Simulation summary

r²SCAN+rVV10 gives a film of TiSi(210) on BaMg2Bi2(10-11) (remark: this method failed a lab check: work of separation) a work of separation of 0.915 J/m².
r²SCAN+rVV10 gives a film of CdTe(111)B on TaBO4(110) a shortest distance across of 2.28 Å.
r²SCAN+rVV10 predicts that a film of RbNdSe2(10-14) on RbSmSe2(10-14) has a work of separation of 0.911 J/m², a shortest distance across of 2.93 Å and an interface dipole of -0.147 eV.
r2SCAN gives La4Mg (I4/mmm) a calculated band gap of 0.00 eV.
r²SCAN+rVV10 with HSE06 band edges gives ZnAl2Te4(001)/BaSnO3(100), lattice match 2 a valence offset (film less substrate) of 2.39 eV and a conduction offset (film less substrate) of 2.00 eV.
r²SCAN+rVV10 with HSE06 band edges gives GaSb(100)/Sr2In2O5(100) a valence offset (film less substrate) of 1.34 eV and a conduction offset (film less substrate) of -0.342 eV.
r²SCAN+rVV10 predicts that InAl3Sb4 (P-43m) has a bulk modulus of 54 GPa.
r2SCAN predicts that PbZr on amorphous Al2O3 (remark: a learned potential made the glass) has a work function of the parted electrode of 3.96 eV and a unrelaxed work of separation of 0.682 J/m².
r²SCAN+rVV10 predicts that a film of GeAsSe(001) on triclinic HfZrO4(001) [baddeleyite (001)] has a work of separation of 0.527 J/m², a shortest distance across of 2.81 Å and an interface dipole of -0.812 eV.
r²SCAN+rVV10 predicts that a film of SrTiO3(100) on SnO2(100), lattice match 2 has a work of separation of 0.939 J/m², a shortest distance across of 1.98 Å and an interface dipole of -1.20 eV.
r²SCAN+rVV10 predicts that P63/mmc Sm(0001) on R-3m PtCoO2(0001), fit 3 has a work of separation of 5.94 J/m², a shortest distance across of 2.51 Å and a contact potential of -1.98 eV.
r²SCAN with hybrid band edges predicts that an amorphous GaTaO4/GaN gate stack (remark: a learned potential made the glass) has a hole barrier of 1.23 eV.
r²SCAN+rVV10 with HSE06 band edges predicts that RbTbSe2(10-11)/ZnO(10-10) (remark: 4f levels left out) has a valence offset (film less substrate) of 1.00 eV and a conduction offset (film less substrate) of 1.02 eV.
r²SCAN+rVV10 gives Pd(111) in contact with C-terminated tungsten carbide-type WC(0001) a work of separation of 4.79 J/m², a work of adhesion (at most twice the metal's surface energy) of 3.78 J/m², a contact angle of 0 degrees and a spacing of 1.57 Å.
r2SCAN gives Ti2AlC on a ZnS(110) substrate an interface energy of -0.575 J/m².
r2SCAN predicts that KBaHg6 (Amm2) has a bulk modulus of 21 GPa.